First-principles data

CaBaOSe (space group P4/mmm) (at a pressure of 4.5 GPa) was studied in GGA-PBE (remark: doubtful), where its hole mass (harmonic mean over directions) equals 1.023 m_e. Within optB86b-vdW, Al5Cu (space group P-3m1) (-4.5% strain along the [0001] axis, no transverse cell relaxation) is found to have a density of states within about 0.4 eV of the Fermi level of 0.347 states/eV per atom, an energy relative to the unstrained cell of 13.85 meV/atom and a uniaxial stress, positive in tension of -5.969 GPa. Within MACE-MPA-0 (machine-learned potential), CoZrP (space group F-43m) is found to have a bulk modulus of 192 GPa. Within CHGNet 0.3.0 (machine-learned potential), Bi3SbPO4Cl (space group Cm) (+1.2% isotropic strain within the (001) plane) is found to have a volume of 20.0 Å³ per atom. CuSrSb (space group P63/mmc) was studied in r²SCAN (remark: doubtful: the gap is so narrow that the bands may be crossed or inverted), where its calculated smallest direct gap equals 0.757 eV. In4Te2SeS (space group P3m1) (-3% equibiaxial strain in (0001), other strain components zero) was studied in PBE+D3(BJ), where its mean distance to the nearest neighbour equals 2.691 Å, its shortest distance from Se to its first shell of neighbours equals 2.655 Å and its longest distance from Se to its first shell of neighbours equals 2.655 Å. Within PBEsol+D3(BJ), Al4B3P7 (space group Cm) is found to have a hole mass (harmonic mean over directions) of 0.348 m_e. Hf2LaKO6 (space group Pmm2) was studied in GGA-PBEsol, where its energy of formation equals -3.40 eV per atom. Ga2Tl2SeTe3 (space group Cmcm) was studied in GGA-PBE, where its mean electron mass equals 0.55 electron masses. Within PET-MAD-S 1.6 (machine-learned potential), spinel In2ZnO4 (space group Fd-3m) is found to have a longitudinal speed of sound in a polycrystal of 5.926 km/s, a transverse speed of sound in a polycrystal of 3.031 km/s and an elastic Debye temperature of 433.7 K. Sr2SbTaO6 (space group P4/mmm) was studied in GGA-PBE, where its density of states within about 0.2 eV of the Fermi level equals 0.118 states/eV per atom. In2Sb2PAs3 (space group Pmm2) (shear strain of +3.38% between the [010] and [001] directions) was studied in GGA-PBEsol, where its energy relative to the unstrained cell equals 0.803 meV/atom and its shear stress equals 0.344 GPa.